DFT results

With PBEsol, we obtain for TiTaSiGe in Pmm2 (biaxial ε∥ = -0.8%, (010) plane) an average DOS within approximately ±0.2 eV of the Fermi level of 0.482 states/eV per atom, an E_strain of 1.171 meV per atom and an average of the two in-plane principal stresses (tension taken as positive) of -1.606 GPa.